Calculated properties

bare Al(111), reaction Cu(acac)2 → Cu(acac)* + acac* (dissociative adsorption), 1.10 nm² cell / RPBE//r2SCAN+rVV10 (remark: r2SCAN+rVV10 missed its lab check on barriers; a barrierless path may exist; a higher saddle may lie on the way; crowded by its periodic images; the saddle covers only a later part of the step; the saddle covers only part of the step) / reverse barrier 0.62 eV
amorphous indium-gallium oxide (3:1 In:Ga), O atom (neighbours In at 2.06 Å (which has 5 O), In at 2.14 Å (5 O), In at 2.36 Å (6 O), In at 2.42 Å (6 O); 3.62 Å from the defect) at an O vacancy (charge +2; the missing O was bonded to 4 In; nearest metals In at 2.1 Å, In at 2.2 Å, In at 2.4 Å, In at 2.6 Å and In at 3.5 Å), 1 eV broadening, energy scale calibrated to ZnO's measured peak / r2SCAN with a full core hole (remark: not checked against measurements; a learned potential made the glass; the structure isn't a minimum in HSE06) / peak cross-section of the O K-edge absorption (1st of 4 peaks) 1.20 Mb / peak cross-section of the O K-edge absorption (2nd of 4 peaks) 0.71 Mb / peak cross-section of the O K-edge absorption (3rd of 4 peaks) 0.63 Mb / peak cross-section of the O K-edge absorption (4th of 4 peaks) 0.41 Mb